Q: What does r²SCAN+rVV10 give for a surface Ni atom (bonded to 4 Si, and to Cl of the adsorbate; 0.1 Å above the adsorbate-free surface's top heavy atom; one of 2 alike) beside intact adsorbed MoCl5 on clean (010) face of orthorhombic NiSi (Pnma, shortest axis b) (θ = 0.89 nm⁻²) (remark: the thin slab distorts; the surface is metastable, as it has a lower form; partly dissociated, with a bond stretched by over 18%; at best metastable, as a reacted form is lower)?
A: The shortest bond length Ni-Si is 2.24 Å, the longest bond length Ni-Si is 2.39 Å and the bond length Ni-Cl (to the adsorbate) is 2.38 Å.